Relaxed structures from a DFT study of interstitial Li at the In core of the 30° Shockley partial in InP (F-43m)

They can include metastable forms and reference structures, such as a clean host or a free molecule. Learned potentials proposed many of the starting structures, and made any amorphous part.

The defect in the dipole's cell (In288LiP288, charge -1), relaxed in r2SCAN:
577
Lattice="22.3452 -20.4671 0.9988 21.172 20.4671 -0.9253 0 0 16.707" pbc="T T T"
P 13.004 9.794 -0.404
In 27.54 7.224 -0.252
P 27.512 9.777 -0.253
In 15.431 10.633 -0.274
In 29.904 10.646 -0.337
P 17.893 6.389 -0.225
P 25.139 6.374 -0.193
In 20.311 7.225 -0.189
P 20.285 9.781 -0.205
In 22.697 10.627 -0.2
P 15.465 13.199 -0.249
P 22.7 13.183 -0.16
In 17.893 14.031 -0.167
In 25.105 14.035 -0.195
In 25.209 3.82 -0.132
P 17.972 16.59 -0.069
P 25.133 16.59 -0.11
In 20.396 17.463 -0.052
In 15.857 0.442 0.038
In 22.935 0.413 0.026
P 13.52 -0.48 0.144
In 27.992 -2.983 0.236
In 13.548 -3.032 0.297
P 30.526 -7.224 0.392
P 32.966 -3.736 0.369
In 11.177 -6.563 0.488
In 32.946 -6.321 0.485
P 11.226 -4.05 0.499
P 8.738 -7.282 0.624
In 6.349 -3.004 0.743
In 35.396 -2.903 0.83
P 6.395 -0.442 0.878
In 4.064 0.47 0.998
P 42.98 -0.445 1.109
P 35.578 -0.333 1.21
In 40.598 0.428 1.195
P 4.405 3.005 1.247
In 6.86 3.834 1.309
P 6.921 6.392 1.421
P 9.975 -0.637 1.645
In 35.948 3.928 1.551
P 35.97 6.461 1.557
In 9.361 7.209 1.619
P 11.89 2.924 1.721
P 33.524 3.122 1.666
In 31.13 7.303 1.72
P 31.129 9.842 1.738
In 11.794 10.676 1.666
In 14.3 3.826 1.848
P 14.242 6.385 1.765
P 28.755 6.39 1.833
P 16.652 9.789 1.825
In 26.309 10.628 1.843
In 28.804 3.834 1.899
P 21.523 6.376 1.906
In 16.665 7.229 1.853
In 23.932 7.223 1.897
P 23.904 9.779 1.886
In 19.073 10.628 1.883
P 19.095 13.187 1.923
P 26.306 13.182 1.879
In 21.508 14.041 1.939
P 31.247 -0.46 1.986
P 19.183 2.976 1.957
P 26.416 2.968 1.962
In 21.593 3.821 1.972
P 21.571 16.599 2.033
In 23.982 17.467 2.005
P 24.172 -0.443 2.111
In 12.245 0.414 2.148
In 19.344 0.427 2.136
In 26.569 0.414 2.074
P 16.946 -0.427 2.188
P 19.526 -17.481 2.301
In 21.94 -16.616 2.251
P 22.004 -14.06 2.337
In 24.424 -13.21 2.342
In 21.994 -6.392 2.34
P 21.926 -3.838 2.264
In 17.101 -2.979 2.301
In 24.338 -2.994 2.272
In 17.212 -13.183 2.4
P 24.443 -10.651 2.373
P 17.202 -10.634 2.427
In 19.613 -9.79 2.376
In 26.865 -9.808 2.417
P 19.582 -7.237 2.359
P 26.853 -7.248 2.386
In 14.753 -6.402 2.45
P 14.709 -3.848 2.41
P 29.224 -3.84 2.358
In 31.643 -2.964 2.401
In 29.275 -6.4 2.461
In 9.964 -3.1 2.485
In 33.466 0.649 2.456
P 31.726 -10.68 2.562
In 12.374 -9.813 2.57
P 12.357 -7.266 2.612
P 34.161 -7.211 2.6
In 7.533 -6.434 2.721
In 36.591 -6.382 2.819
P 7.561 -3.885 2.782
In 7.827 0.43 2.811
P 36.646 -3.81 2.901
In 39.101 -3.008 3.014
P 2.982 -0.441 3.107
P 39.344 -0.453 3.229
In 0.599 0.436 3.169
In 36.955 0.399 3.317
P 8.133 2.931 3.38
P 37.1 2.972 3.584
P 10.583 6.313 3.729
In 34.773 7.277 3.673
In 10.592 3.726 3.751
In 32.359 3.977 3.822
P 32.348 6.503 3.792
In 12.999 7.216 3.836
P 13.005 9.792 3.773
In 29.921 10.663 3.839
In 27.548 7.241 3.924
P 27.523 9.794 3.923
In 15.427 10.645 3.899
P 15.45 13.214 3.92
P 15.525 2.972 3.974
P 30.025 2.959 3.964
In 17.95 3.818 4.03
In 25.21 3.823 4.044
P 17.886 6.376 3.953
P 25.148 6.379 3.983
In 20.305 7.221 3.99
P 20.287 9.779 3.972
In 22.699 10.631 3.978
P 22.717 13.191 4.016
In 17.879 14.042 4.008
In 25.125 14.05 3.983
In 30.102 0.378 4.115
P 22.812 2.969 4.068
P 17.942 16.603 4.107
P 25.194 16.611 4.065
In 20.366 17.463 4.125
P 27.719 -0.457 4.203
P 20.58 -0.438 4.211
In 15.657 0.427 4.238
In 22.972 0.418 4.192
P 23.128 -17.473 4.337
In 25.552 -16.611 4.342
In 20.717 -2.989 4.348
In 18.327 -16.618 4.401
P 25.628 -14.054 4.435
In 20.801 -13.205 4.431
P 23.205 -7.243 4.437
P 18.317 -3.841 4.382
P 25.558 -3.849 4.38
In 27.976 -3.001 4.423
P 13.22 -0.436 4.371
P 18.39 -14.06 4.476
In 28.055 -13.208 4.502
P 20.812 -10.647 4.463
P 28.089 -10.645 4.517
In 16.003 -9.796 4.528
In 23.228 -9.8 4.458
P 15.975 -7.248 4.52
In 18.378 -6.393 4.451
In 25.624 -6.405 4.464
P 32.985 -3.729 4.546
In 13.477 -2.983 4.477
P 13.601 -10.652 4.624
In 30.518 -9.796 4.631
P 30.529 -7.22 4.569
In 11.114 -6.355 4.674
In 32.949 -6.317 4.661
P 11.06 -3.767 4.694
P 8.732 -7.255 4.801
In 6.437 -2.999 4.913
In 35.45 -2.975 5.017
P 6.741 -0.441 5.004
In 4.3 0.429 5.142
In 33.595 0.651 5.241
P 42.874 -0.442 5.287
In 40.485 0.429 5.364
P 4.443 2.984 5.413
P 35.848 -0.468 5.468
In 6.884 3.818 5.464
P 6.932 6.381 5.585
In 35.958 3.91 5.691
P 35.979 6.452 5.745
In 9.365 7.208 5.787
In 11.793 10.674 5.841
P 11.841 2.886 5.928
P 33.568 3.116 5.875
P 14.229 6.363 5.947
In 31.137 7.293 5.904
P 31.13 9.834 5.914
In 14.27 3.796 6.038
In 28.809 3.833 6.037
P 28.756 6.389 6.003
In 16.654 7.22 6.027
P 16.646 9.784 5.994
In 26.308 10.621 6.021
P 19.189 2.975 6.131
P 26.417 2.969 6.134
In 21.599 3.82 6.148
P 21.526 6.374 6.082
In 23.935 7.22 6.072
P 23.903 9.775 6.062
In 19.069 10.626 6.055
P 19.094 13.187 6.089
P 26.3 13.173 6.063
In 21.509 14.043 6.107
P 31.451 -0.391 6.192
P 21.575 16.602 6.192
In 23.986 17.478 6.16
P 16.966 -0.436 6.284
P 24.143 -0.447 6.306
In 19.359 0.426 6.272
In 26.529 0.415 6.278
In 21.924 -16.614 6.431
P 19.511 -17.481 6.477
P 21.999 -14.057 6.514
In 24.416 -13.199 6.521
P 24.444 -10.641 6.549
P 19.581 -7.236 6.544
In 21.992 -6.394 6.523
P 14.709 -3.858 6.537
P 21.922 -3.839 6.451
P 29.254 -3.816 6.532
In 17.099 -2.987 6.457
In 24.333 -2.997 6.454
In 17.212 -13.182 6.578
P 17.204 -10.632 6.613
In 19.613 -9.789 6.558
In 26.869 -9.798 6.598
P 26.863 -7.236 6.563
In 14.758 -6.41 6.607
In 29.287 -6.381 6.638
In 31.677 -2.922 6.578
In 12.098 0.401 6.567
P 31.726 -10.683 6.736
In 12.374 -9.821 6.706
P 12.359 -7.275 6.701
P 34.158 -7.216 6.778
In 7.528 -6.451 6.913
In 9.928 -3.096 6.921
In 36.592 -6.403 7.014
P 7.53 -3.906 7.004
P 36.646 -3.842 7.121
In 39.087 -2.999 7.205
P 3.002 -0.426 7.19
In 7.685 0.45 7.235
In 0.607 0.436 7.275
P 39.315 -0.445 7.459
In 36.932 0.455 7.594
P 8.088 2.969 7.582
P 9.932 -0.629 7.751
P 37.102 3.009 7.765
In 34.761 7.29 7.846
In 10.562 3.746 7.944
P 10.573 6.326 7.908
P 13.003 9.793 7.949
In 32.354 3.913 7.971
P 32.354 6.46 7.968
In 12.994 7.218 8.012
In 29.911 10.635 8.018
P 15.555 2.975 8.147
P 29.996 3 8.136
P 17.892 6.39 8.127
In 27.548 7.218 8.103
P 20.284 9.781 8.146
P 27.515 9.772 8.101
In 15.432 10.631 8.078
P 15.465 13.195 8.102
In 30.162 0.453 8.224
P 22.813 2.967 8.248
In 17.965 3.837 8.201
In 25.216 3.818 8.223
P 25.144 6.372 8.161
In 20.31 7.226 8.163
In 22.695 10.628 8.153
P 22.699 13.184 8.191
In 17.89 14.038 8.18
In 25.104 14.035 8.158
P 25.132 16.59 8.241
P 27.777 -0.438 8.348
P 17.968 16.598 8.273
In 20.392 17.467 8.298
P 20.533 -0.433 8.396
In 15.857 0.442 8.392
In 22.935 0.413 8.381
P 23.135 -17.475 8.502
In 25.56 -16.614 8.5
In 20.699 -2.984 8.526
P 13.52 -0.481 8.498
In 18.334 -16.614 8.583
P 25.63 -14.057 8.6
In 20.804 -13.202 8.611
P 20.818 -10.645 8.641
In 23.233 -9.797 8.637
P 23.214 -7.24 8.614
In 18.363 -6.387 8.629
In 25.632 -6.396 8.639
P 18.293 -3.832 8.561
P 25.572 -3.839 8.554
In 27.991 -2.985 8.592
P 18.394 -14.056 8.655
In 28.061 -13.222 8.668
P 28.09 -10.655 8.692
In 15.986 -9.79 8.706
P 15.955 -7.237 8.701
P 30.526 -7.226 8.746
P 32.973 -3.742 8.726
In 13.548 -3.033 8.65
P 13.575 -10.625 8.803
In 30.516 -9.802 8.806
In 11.177 -6.565 8.842
In 32.946 -6.326 8.84
P 11.226 -4.052 8.853
P 8.74 -7.291 8.979
In 6.349 -3.004 9.096
In 35.414 -2.938 9.198
P 6.395 -0.442 9.229
In 4.063 0.47 9.347
P 42.965 -0.441 9.454
In 40.575 0.424 9.517
P 35.629 -0.399 9.623
P 4.404 3.005 9.601
In 6.859 3.834 9.663
P 6.92 6.392 9.775
In 35.932 3.894 9.872
P 35.971 6.44 9.913
P 9.974 -0.637 9.998
In 9.36 7.208 9.973
In 11.793 10.673 10.02
P 11.89 2.923 10.075
P 33.525 3.132 10.059
P 14.242 6.384 10.119
In 31.147 7.279 10.07
P 31.134 9.824 10.093
In 14.3 3.825 10.201
In 28.823 3.828 10.249
P 28.763 6.385 10.188
In 16.665 7.229 10.206
In 23.932 7.224 10.248
P 16.651 9.788 10.178
P 23.903 9.779 10.238
In 19.072 10.628 10.234
In 26.309 10.627 10.194
P 26.305 13.182 10.231
P 31.259 -0.455 10.34
P 19.183 2.976 10.31
P 26.428 2.968 10.316
In 21.593 3.822 10.324
P 21.523 6.377 10.258
P 19.094 13.187 10.27
In 21.508 14.041 10.29
In 26.57 0.414 10.43
P 21.571 16.6 10.381
In 23.982 17.468 10.356
P 16.946 -0.428 10.541
P 24.173 -0.443 10.466
In 12.244 0.414 10.501
In 19.344 0.427 10.49
In 21.939 -16.617 10.604
P 21.925 -3.837 10.618
In 24.338 -2.994 10.626
In 33.508 0.655 10.622
P 19.53 -17.483 10.652
P 22.006 -14.06 10.689
In 24.424 -13.209 10.696
P 24.444 -10.65 10.726
In 19.611 -9.791 10.73
P 19.582 -7.237 10.712
P 26.854 -7.247 10.74
In 21.994 -6.392 10.694
P 29.229 -3.838 10.712
In 17.101 -2.979 10.655
In 17.204 -13.187 10.751
P 17.202 -10.637 10.781
In 26.866 -9.807 10.771
In 14.753 -6.404 10.803
In 29.277 -6.397 10.815
P 14.709 -3.85 10.764
In 9.963 -3.1 10.838
In 31.649 -2.959 10.751
P 31.725 -10.681 10.916
In 12.374 -9.816 10.924
P 12.357 -7.269 10.966
P 34.162 -7.215 10.955
In 7.533 -6.435 11.071
P 7.56 -3.886 11.134
In 36.597 -6.402 11.18
In 7.825 0.43 11.163
P 36.661 -3.839 11.268
In 39.109 -3.016 11.366
P 2.983 -0.44 11.456
In 0.599 0.436 11.509
P 39.373 -0.463 11.585
In 36.987 0.373 11.694
P 8.133 2.93 11.734
P 37.101 2.957 11.922
In 34.776 7.272 12.018
In 10.591 3.725 12.105
P 10.583 6.312 12.083
P 13.005 9.79 12.128
In 32.368 3.966 12.18
P 32.352 6.496 12.165
In 12.999 7.214 12.19
In 29.921 10.663 12.184
P 15.525 2.972 12.327
P 30.03 2.961 12.331
P 17.886 6.376 12.307
P 25.148 6.379 12.334
In 20.304 7.221 12.342
In 27.548 7.24 12.272
P 20.286 9.78 12.324
P 27.522 9.794 12.274
In 15.428 10.637 12.257
In 22.699 10.632 12.33
P 15.455 13.204 12.283
In 25.125 14.051 12.334
P 22.812 2.969 12.42
In 17.95 3.818 12.383
In 25.21 3.824 12.392
P 22.716 13.191 12.368
In 17.884 14.03 12.36
P 25.192 16.612 12.417
In 22.972 0.418 12.546
In 30.117 0.382 12.473
P 17.954 16.589 12.456
In 20.374 17.458 12.479
P 27.73 -0.454 12.555
P 20.58 -0.438 12.564
In 15.657 0.427 12.592
P 23.127 -17.473 12.692
In 18.322 -16.623 12.746
In 25.551 -16.611 12.696
P 18.316 -3.841 12.736
P 25.559 -3.847 12.733
In 20.717 -2.989 12.702
P 13.22 -0.436 12.725
P 18.39 -14.064 12.826
P 25.628 -14.054 12.789
In 20.8 -13.206 12.782
P 20.812 -10.648 12.816
In 23.228 -9.8 12.811
P 23.206 -7.243 12.79
In 18.378 -6.394 12.804
In 25.625 -6.403 12.817
In 13.477 -2.983 12.83
In 27.977 -2.999 12.775
In 28.055 -13.208 12.856
P 28.09 -10.644 12.871
In 16.003 -9.798 12.881
P 15.975 -7.249 12.874
P 30.531 -7.218 12.923
P 32.99 -3.723 12.899
P 13.602 -10.656 12.979
In 30.519 -9.794 12.984
In 11.113 -6.355 13.026
In 32.951 -6.313 13.014
P 11.059 -3.767 13.047
P 8.732 -7.255 13.152
In 6.436 -2.999 13.265
In 35.459 -2.977 13.367
P 6.74 -0.441 13.357
In 33.585 0.626 13.415
In 4.299 0.429 13.493
P 42.902 -0.448 13.64
In 40.524 0.429 13.697
P 35.846 -0.465 13.836
P 4.443 2.984 13.767
In 6.884 3.818 13.818
P 6.932 6.381 13.938
In 35.966 3.906 14.017
P 35.98 6.446 14.096
In 9.365 7.209 14.14
In 31.124 7.313 14.246
In 11.793 10.676 14.194
P 11.841 2.886 14.281
P 33.575 3.078 14.272
P 14.229 6.362 14.301
P 31.125 9.849 14.266
In 14.27 3.795 14.392
In 28.794 3.839 14.385
P 21.525 6.375 14.434
P 28.75 6.395 14.357
In 16.654 7.218 14.382
In 23.933 7.221 14.423
P 16.648 9.781 14.352
P 23.901 9.776 14.415
In 19.07 10.623 14.411
In 26.307 10.623 14.372
P 19.096 13.183 14.446
P 26.299 13.175 14.415
P 31.481 -0.376 14.549
P 19.189 2.976 14.484
P 26.408 2.969 14.487
In 21.598 3.821 14.5
In 21.511 14.041 14.462
P 21.578 16.6 14.549
In 23.988 17.477 14.515
P 16.966 -0.436 14.638
In 19.359 0.426 14.625
In 26.533 0.415 14.628
P 24.146 -0.447 14.658
P 19.505 -17.482 14.829
In 21.922 -16.614 14.785
P 21.922 -3.84 14.804
In 17.1 -2.987 14.81
In 24.334 -2.997 14.807
P 21.998 -14.058 14.866
In 17.214 -13.185 14.926
In 24.416 -13.199 14.874
P 24.444 -10.641 14.902
In 19.613 -9.791 14.911
P 19.581 -7.237 14.897
P 26.864 -7.235 14.916
In 21.992 -6.394 14.876
P 14.709 -3.857 14.89
P 29.256 -3.813 14.884
In 31.677 -2.91 14.926
In 12.098 0.401 14.92
P 17.204 -10.635 14.966
In 26.869 -9.797 14.951
In 14.758 -6.408 14.959
In 29.289 -6.378 14.991
P 31.727 -10.681 15.09
In 12.374 -9.818 15.055
P 12.359 -7.273 15.054
P 34.159 -7.213 15.131
In 7.527 -6.449 15.263
In 9.927 -3.095 15.274
In 36.592 -6.402 15.371
P 7.529 -3.904 15.356
P 36.646 -3.836 15.48
P 3.009 -0.427 15.546
In 39.102 -3.04 15.557
In 0.616 0.437 15.633
In 7.683 0.45 15.589
P 39.415 -0.488 15.813
In 37.072 0.385 15.912
P 8.088 2.969 15.935
P 9.931 -0.628 16.105
P 37.077 2.976 16.12
In 34.767 7.299 16.189
In 10.562 3.746 16.297
In 32.294 3.985 16.32
P 10.573 6.327 16.262
P 32.347 6.507 16.319
Li 34.458 1.702 16.409
In 12.995 7.219 16.366
P 15.556 2.975 16.501
P 29.974 3.006 16.489
In 30.169 0.457 16.571
P 22.808 2.966 16.601
In 17.966 3.836 16.555
P 20.533 -0.433 16.749
P 27.783 -0.434 16.7
P 23.135 -17.474 16.856
In 18.329 -16.622 16.938
In 25.561 -16.614 16.854
P 18.293 -3.832 16.914
P 25.573 -3.838 16.907
In 20.699 -2.984 16.879
P 18.388 -14.064 17.007
P 25.63 -14.056 16.954
In 20.801 -13.208 16.964
In 28.062 -13.221 17.022
P 28.09 -10.654 17.045
P 20.816 -10.65 16.994
In 23.231 -9.799 16.99
P 23.213 -7.241 16.967
In 18.363 -6.387 16.982
In 25.632 -6.396 16.992
In 15.988 -9.788 17.057
P 15.955 -7.235 17.054
P 13.575 -10.619 17.154
In 30.517 -9.8 17.159
